{"formula": "an extra Al atom in hydrogenated amorphous silicon, with 10% H", "case": "charge +1, Fermi level at mid-gap, mean over cells' lowest sites", "xc": "r²SCAN+rVV10 on r²SCAN geometries", "remark": "not checked against measurements; a learned potential made the glass; the glass settled further in some cells", "incorporation energy with respect to bulk Al [eV]": -0.09, "solution energy relative to a free aluminum atom [eV]": -3.83}
{"formula": "hydrogenated amorphous silicon carbonitride (SiCN:H) with 39% H (modelled as Si36N22C28H54)", "case": "one NH3 molecule, at one cell's lowest site, centred 2.35 Å from the nearest atom of the undisturbed glass, closest contact N to H 2.24 Å", "xc": "rev-vdW-DF2 on r²SCAN+rVV10 geometries", "remark": "not checked against measurements; the glass is a bond-switching model", "E(host + dissolved gas) − E(host) − E(free gas) [eV]": -0.45}
{"formula": "zirconium", "sg": "P6_3/mmc", "case": "O–vacancy complex, O next to 5 Zr, including the vacancy's formation, O taken from O2 gas", "xc": "r²SCAN+rVV10 on rescaled r²SCAN geometries", "remark": "not checked against measurements; a site further from the vacancy may bind it more", "solution energy E_sol excluding zero-point energy [eV]": -3.75, "ZPE-corrected solution energy (ZPE from r2SCAN) [eV]": -3.73}
{"formula": "hydrogenated amorphous silicon nitride (SiN:H) with 20% H (modelled as Si44N62H26)", "case": "one He atom, at one cell's lowest site, centred 2.69 Å from the nearest atom of the undisturbed glass, closest contact He to H 2.69 Å", "xc": "PBE0-D3(BJ) on r²SCAN+rVV10 geometries", "remark": "not checked against measurements; the glass is a bond-switching model", "E(host + dissolved gas) − E(host) − E(free gas) [eV]": -0.05}
{"formula": "copper dialuminide", "sg": "I4/mcm", "case": "B at a vacancy trap on the Al sublattice, B next to 4 Al and 4 Cu, including the vacancy's formation, B taken from α-rhombohedral B, removed Al referred to the pure element", "xc": "DFT (r2SCAN)", "remark": "not checked against measurements", "solution energy E_sol excluding zero-point energy [eV]": 1.91}
{"formula": "SiO2 glass with six Si atoms per OH group (represented by Si36O75H6)", "case": "one triplet O2 molecule, at one cell's lowest site, centred 3.2 Å from the nearest atom of the undisturbed glass, closest contact O to O 3.13 Å", "xc": "r²SCAN on r²SCAN+rVV10 geometries", "remark": "not checked against measurements; the glass is a bond-switching model; the search can miss sites where the gas takes an electron or reacts", "E(host + dissolved gas) − E(host) − E(free gas) [eV]": -0.13}
{"formula": "organosilicate glass (SiCOH) in porous form (methyl:Si = 2:3, cell formula Si27C18O45H54)", "case": "one CO molecule, at one cell's lowest site, centred 2.81 Å from the nearest atom of the undisturbed glass, closest contact C to H 2.84 Å", "xc": "PBE0-D3(BJ) on r²SCAN+rVV10 geometries", "remark": "not checked against measurements; the glass is a bond-switching model", "E(host + dissolved gas) − E(host) − E(free gas) [eV]": -0.25}
{"formula": "molybdenum hemicarbide", "sg": "Pbcn", "case": "Co-on-Mo substitution, rich limits set by the pure elements or spontaneous vacancies, ignoring other compounds", "xc": "PBEsol on r²SCAN geometries", "remark": "not checked against measurements", "Co impurity formation energy in the Mo-rich limit, referenced to bulk Co [eV]": 1.14, "Co impurity formation energy in the C-rich limit, referenced to bulk Co [eV]": 0.83}
{"formula": "rhodium aluminide", "sg": "Pm-3m", "case": "O at a vacancy trap on the Al sublattice, O next to 4 Al and 1 Rh, one Rh atom moved from its own site to a site of Al, including the vacancy's formation, O taken from H2O with release of H2, removed Al referred to the pure element", "xc": "PBEsol on rescaled r²SCAN geometries", "remark": "not checked against measurements", "solution energy E_sol excluding zero-point energy [eV]": 4.57, "ZPE-corrected solution energy (ZPE from r2SCAN) [eV]": 4.34}
{"formula": "tungsten silicide", "sg": "I4/mmm", "case": "Sn-on-Si substitution", "xc": "PBEsol on r²SCAN geometries", "remark": "not checked against measurements; may not be converged with the cell's size", "E_sol(Sn), μ_Sn = E_bulk(Sn), μ_Si = E_bulk(Si) [eV]": 2.33}
{"formula": "pentatitanium trisilicide", "sg": "P6_3/mcm", "case": "O at a vacancy trap on the Ti sublattice, the lowest of the inequivalent Ti sites, O next to 5 Ti, including the vacancy's formation, O taken from H2O with release of H2, removed Ti referred to the pure element", "xc": "r²SCAN+rVV10 on rescaled r²SCAN geometries", "remark": "not checked against measurements; a site further from the vacancy may bind it more", "solution energy E_sol excluding zero-point energy [eV]": 0.22, "ZPE-corrected solution energy (ZPE from r2SCAN) [eV]": -0.01}
{"formula": "Cu atom inserted into amorphous Ge2As3Se5", "case": "charge +2, Fermi level at mid-gap, mean over cells' lowest sites", "xc": "r²SCAN+rVV10 on r²SCAN geometries", "remark": "not checked against measurements; a learned potential made the glass; the guest binds to a flaw of the glass in some cells; charge or spin leaves the guest in some cells", "incorporation energy with respect to bulk Cu [eV]": 1.02, "solution energy relative to a free copper atom [eV]": -3.11}
{"formula": "an extra Bi atom in amorphous Ti42C17N41", "case": "relaxed from the largest voids, mean over sites", "xc": "DFT (r2SCAN)", "remark": "not checked against measurements; a learned potential made the glass; the glass settled further at some sites", "incorporation energy with respect to bulk Bi [eV]": 1.75}
{"formula": "interstitial molybdenum impurity in amorphous hydrogenated silicon-rich nitride (SiN:H, 13% H)", "case": "charge +2, Fermi level at mid-gap, mean over cells' lowest sites", "xc": "DFT (r2SCAN)", "remark": "not checked against measurements; the glass is a bond-switching model", "incorporation energy with respect to bulk Mo [eV]": 3.72, "solution energy relative to a free molybdenum atom [eV]": -1.89}
{"formula": "TiSi2", "sg": "Fddd", "case": "He trapped at a vacancy of Ti, He next to 10 Si and 4 Ti, including the vacancy's formation, He taken from He gas, removed Ti referred to the pure element", "xc": "PBEsol on rescaled r²SCAN geometries", "remark": "not checked against measurements", "solution energy E_sol excluding zero-point energy [eV]": 5.24, "ZPE-corrected solution energy (ZPE from r2SCAN) [eV]": 5.34}
{"formula": "Ru atom inserted into amorphous Si4O5N2", "case": "charge -1, Fermi level at mid-gap, mean over cells' lowest sites", "xc": "HSE06 on r²SCAN geometries", "remark": "not checked against measurements; a learned potential made the glass", "solution energy relative to a free ruthenium atom [eV]": -1.97}